When the reaction [C5H7O2]* + Hf(NEtMe)4 → NEtMe* + [C5H7O2]Hf(NEtMe)3* (Hf(NEtMe)4 = tetrakis(ethylmethylamido)hafnium) at a full inhibitor layer of acetylacetone (enol) (bound by Hacac + OH* → C5H7O2* + H2O; 3.3 per nm²), less one molecule per cell, on OH-terminated amorphous HfO2 (6.7 OH nm⁻²) (1.19 nm² cell) is calculated with HSE06-D3(BJ)//r2SCAN+rVV10 (remark: not checked against measurements; from a constrained structure, not a true saddle; one patch of a glass that a learned potential made), the transition-state energy (relative to the separated reactants) is 1.39 eV.

We ran r2SCAN+rVV10 on the reaction Mo(PhEt)2 → C16H19Mo* + H* (by C-H scission, on the surface's metal atoms; Mo(PhEt)2 = bis(ethylbenzene)molybdenum) at a full inhibitor layer of butylphosphonic acid (bound by BuPO3H2 → PC4H10O3* + ½ H2; 5.6 per nm²), less one molecule per cell, on bare TiN(100) (1.78 nm² cell) (remark: not checked against measurements; from a constrained structure, not a true saddle) and found that its transition-state energy (relative to the separated reactants) is 2.71 eV and its shift of the transition-state energy by the inhibitor (inhibited less uninhibited surface, each at its best site) is 2.78 eV.

We ran optB88-vdW//r2SCAN+rVV10 on the reaction O-H* + MoO2Br2 → O-MoO2Br* + HBr at a full inhibitor layer of acetic acid (bound by AcOH + OH* → C2H3O2* + H2O; 3.4 per nm²), less one molecule per cell, on OH-terminated amorphous SiO2 (4.1 OH nm⁻²) (1.45 nm² cell) (remark: not checked against measurements; one patch of a glass that a learned potential made; the slab has a lower form) and found that its transition-state energy (relative to the separated reactants) is -0.03 eV, its activation barrier (from the adsorbed state) is 0.82 eV, its shift of the transition-state energy by the inhibitor (inhibited less uninhibited surface, each at its best site) is -0.03 eV, its reaction energy (from the separated reactants to the adsorbed products) is -0.38 eV and its reaction energy (from the separated reactants to the separated products) is 0.02 eV.

When the reaction Si-N + HF → Si-F + H-N of one molecule with one Si-N bond in hydrogenated amorphous silicon carbonitride (a-SiCN:H, 21 at.% H, Si46N32C26H28 cell) (mean over 2 typical bonds) is calculated with r2SCAN on r2SCAN+rVV10 geometries (remark: barely checked against measurements; the glass is a bond-switching model; this glass's gap and easiest reactions may be those of defects; probably about 0.2 eV too low, to judge by coupled cluster on molecules; many such bonds gave no path; at some sites the attacked bond doesn't fully break; at some sites a higher saddle may lie on the way), the transition-state energy (relative to the free gas and the empty glass) is 1.10 eV and the activation barrier (from the molecule's lowest state beside the bond) is 1.50 eV.

We ran rev-vdW-DF2//r2SCAN+rVV10 on the reaction Mo(cht)(CO)3 → Mo(cht)(CO)2* + CO (Mo(cht)(CO)3 = tricarbonyl(cycloheptatriene)molybdenum) at a full inhibitor layer of butanal (bound by butanal → C4H8O*; 0.9 per nm²) on amorphous Si3N4 with 4.3 NH2 and 4.3 NH per nm² (1.16 nm² cell) (remark: not checked against measurements; an unconfirmed saddle; its edge-sharing tetrahedra may be unusually reactive; one patch of a glass that a learned potential made; the slab has a lower form) and found that its transition-state energy (relative to the separated reactants) is 0.61 eV, its activation barrier (from the adsorbed state) is 1.43 eV and its shift of the transition-state energy by the inhibitor (inhibited less uninhibited surface, each at its best site) is -0.12 eV.

When the reaction [C4H9O3P]H* + MoCl5 → [C4H9O3P]MoCl4* + HCl at a full inhibitor layer of butylphosphonic acid (bound by BuPO3H2 + OH* → PC4H10O3* + H2O; 4.7 per nm²), less one molecule per cell, on OH-terminated amorphous Ta2O5 (4.7 OH nm⁻²) (1.27 nm² cell) is calculated with optB88-vdW//r2SCAN+rVV10 (remark: not checked against measurements; from a constrained structure, not a true saddle; one patch of a glass that a learned potential made; the products lie above the transition state; the reference layer relaxed to a lower form; the slab has a lower form), the transition-state energy (relative to the separated reactants) is -0.82 eV.

When the reaction C2H5S* + H2 → EtSH + H* at a full inhibitor layer of ethanethiol (bound by EtSH → C2H5S* + ½ H2; 5.9 per nm²) on bare Mo(110) surface (1.54 nm² cell) is calculated with rev-vdW-DF2//r2SCAN+rVV10 (remark: r2SCAN+rVV10 missed its lab check on layers' densities and losses; a higher saddle may lie on the way; an unconfirmed saddle), the transition-state energy (relative to the separated reactants) is 0.78 eV and the largest barrier from a minimum on the path itself is 1.51 eV.

We ran r2SCAN+rVV10 on the reaction Ge-O + H2O → Ge-OH + H-O of one molecule with one Ge-O bond in GeO2 in the amorphous state (at one 1.75 Å bond picked as typical, with the attacked Ge bonded to 4 O, and the leaving O to 2 Ge at an angle of 132° to the bond) (remark: barely checked against measurements; a learned potential made the glass; probably about 0.2 eV too low, to judge by coupled cluster on molecules; the attacked bond doesn't fully break) and found that its transition-state energy (relative to the free gas and the empty glass) is 0.65 eV.

We ran rev-vdW-DF2//r2SCAN+rVV10 on the reaction Ta(NtBu)(NMe2)3 → C10H26N4Ta* + H* (by C-H scission; Ta(NtBu)(NMe2)3 = (tert-butylimido)tris(dimethylamido)tantalum) at a full inhibitor layer of butanethiol (bound by BuSH → C4H9* + S* + ½ H2; 2.7 per nm²), less one molecule per cell, on bare W(110) surface (1.48 nm² cell) (remark: not checked against measurements; an unconfirmed saddle; the inhibitors move aside, over an unknown barrier) and found that its transition-state energy (relative to the separated reactants) is 0.01 eV, its activation barrier (from the adsorbed state) is 0.78 eV and its shift of the transition-state energy by the inhibitor (inhibited less uninhibited surface, each at its best site) is 3.39 eV.

When the reaction O-H* + MoO2Cl2 → O-MoO2Cl* + HCl at a full inhibitor layer of butanethiol (bound by BuSH + OH* → C4H9S* + H2O; 2.7 per nm²), less one molecule per cell, on OH-terminated amorphous TiO2 (4.1 OH nm⁻²) (1.46 nm² cell) is calculated with ωB97M-V//r2SCAN+rVV10 (remark: not checked against measurements; one patch of a glass that a learned potential made), the transition-state energy (relative to the separated reactants) is -0.22 eV, the activation barrier (from the adsorbed state) is 1.30 eV, the shift of the transition-state energy by the inhibitor (inhibited less uninhibited surface, each at its best site) is 0.56 eV, the reaction energy (from the separated reactants to the adsorbed products) is -0.63 eV and the reaction energy (from the separated reactants to the separated products) is -0.39 eV.

We ran optB88-vdW//r2SCAN+rVV10 on the reaction O-H* + MoO2Cl2 → O-MoO2Cl* + HCl at a full inhibitor layer of dichlorodimethylsilane (bound by SiMe2Cl2 + H* → SiC2H6Cl* + HCl; 3.6 per nm²), less one molecule per cell, on amorphous Al2O3 with 7.2 OH per nm² (1.11 nm² cell) (remark: not checked against measurements; one patch of a glass that a learned potential made; the slab has a lower form) and found that its transition-state energy (relative to the separated reactants) is 0.52 eV, its activation barrier (from the adsorbed state) is 1.32 eV, its reaction energy (from the separated reactants to the adsorbed products) is 0.23 eV and its reaction energy (from the separated reactants to the separated products) is -0.02 eV.

When the reaction Ru(cymene)(chd) → C16H21Ru* + H* (by C-H scission; Ru(cymene)(chd) = (1,3-cyclohexadiene)(p-cymene)ruthenium) at a full inhibitor layer of acetylacetone (enol) (bound by Hacac → C5H7O2* + ½ H2; 2.5 per nm²), less one molecule per cell, on bare Ru(0001) surface (1.57 nm² cell) is calculated with optB88-vdW//r2SCAN+rVV10 (remark: not checked against measurements; the top may be a constrained point on the way into the layer), the transition-state energy (relative to the separated reactants) is 0.00 eV, the activation barrier (from the adsorbed state) is 1.19 eV and the shift of the transition-state energy by the inhibitor (inhibited less uninhibited surface, each at its best site) is 1.74 eV.

We ran r2SCAN+rVV10 on the reaction Hf(NMe2)4 → C8H23HfN4* + H* (by C-H scission; Hf(NMe2)4 = tetrakis(dimethylamido)hafnium) at a full inhibitor layer of (dimethylamino)dimethyl(octyl)silane (bound by SiMe2(nOct)(NMe2) → SiC12H28N* + ½ H2; 1.3 per nm²), less one molecule per cell, on bare Cu(111) surface (1.48 nm² cell) (remark: not checked against measurements) and found that its transition-state energy (relative to the separated reactants) is -0.61 eV, its activation barrier (from the adsorbed state) is 0.97 eV and its reaction energy (from the separated reactants to the adsorbed products) is -1.30 eV.

When the reaction Nb-O + H2O → Nb-OH + H-O of one molecule with one Nb-O bond in Nb2O5 in the amorphous state (at one 1.86 Å bond picked for a low transition state and for a low product, with the attacked Nb bonded to 5 O, and the leaving O to 2 Nb at an angle of 110° to the bond) is calculated with r2SCAN on r2SCAN+rVV10 geometries (remark: barely checked against measurements; a learned potential made the glass; other bonds change too; probably about 0.2 eV too low, to judge by coupled cluster on molecules; the search is unsure in glasses with a metal; the attacked bond doesn't fully break; counted from a lower form of the glass), the transition-state energy (relative to the free gas and the empty glass) is -0.14 eV.

When the reaction Si-CH3 + H2 → Si-H + CH4 of one molecule with one Si-CH3 bond in hydrogenated amorphous silicon carbide (SiC:H) with 42% H (modelled as Si40C44H60) (lowest found in a search over such bonds) is calculated with PBE0-D3(BJ) on r2SCAN+rVV10 geometries (remark: barely checked against measurements; the glass is a bond-switching model; probably about 0.2 eV too low, to judge by coupled cluster on molecules), the transition-state energy (relative to the free gas and the empty glass) is 2.60 eV.

When the reaction Si-O + H2O → Si-OH + H-O of one molecule with one Si-O bond in amorphous Hf2Si2O5N2 (mean over 3 typical bonds) is calculated with r2SCAN on r2SCAN+rVV10 geometries (remark: barely checked against measurements; a learned potential made the glass; probably about 0.2 eV too low, to judge by coupled cluster on molecules; the search is unsure in glasses with a metal; at some sites the attacked bond doesn't fully break; a higher saddle may lie on the way; at some sites a higher saddle may lie on the way), the transition-state energy (relative to the free gas and the empty glass) is 1.96 eV.

When the reaction [C6H5N]H* + Ru(EtCp)2 → [C6H5N]Ru(EtCp)* + EtCpH (Ru(EtCp)2 = bis(ethylcyclopentadienyl)ruthenium) at a full inhibitor layer of aniline (bound by aniline → C6H6N* + ½ H2; 2.0 per nm²), less one molecule per cell, on bare Co(0001) surface (1.47 nm² cell) is calculated with optB88-vdW//r2SCAN+rVV10 (remark: not checked against measurements), the transition-state energy (relative to the separated reactants) is 1.09 eV, the activation barrier (from the adsorbed state) is 2.28 eV, the reaction energy (from the separated reactants to the adsorbed products) is 0.53 eV and the reaction energy (from the separated reactants to the separated products) is -0.55 eV.

When the reaction Si-N + H2O → Si-OH + H-N of one molecule with one Si-N bond in Si-rich hydrogenated amorphous silicon nitride (a-SiN:H, 13 at.% H, Si52N56H16 supercell) (lowest found in a search over such bonds) is calculated with r2SCAN+rVV10 (remark: barely checked against measurements; the glass is a bond-switching model; probably about 0.2 eV too low, to judge by coupled cluster on molecules), the transition-state energy (relative to the free gas and the empty glass) is -0.21 eV.

When the reaction Si-O + H2O → Si-OH + H-O of one molecule with one Si-O bond in amorphous CaMgSi2O6 (at one 1.59 Å bond picked as typical, with the attacked Si bonded to 4 O, and the leaving O to 1 Si and 2 Ca at angles of 129° and 130° to the bond) is calculated with r2SCAN+rVV10 (remark: barely checked against measurements; a learned potential made the glass; other bonds change too; probably about 0.2 eV too low, to judge by coupled cluster on molecules; the search is unsure in glasses with a metal; the highest of 2 saddles; the attacked bond doesn't fully break; a higher saddle may lie on the way), the transition-state energy (relative to the free gas and the empty glass) is 0.86 eV.